First-principles data

crystal & space group & system & method & mean distance to the nearest neighbour [Å] & mean distance from the Au site to its 12 nearest neighbours [Å] \\
\hline
PtAuWV & Pmmm, no. 47 & on the lattice of VWRhPt & r2SCAN meta-GGA & 2.702 & 2.724 \\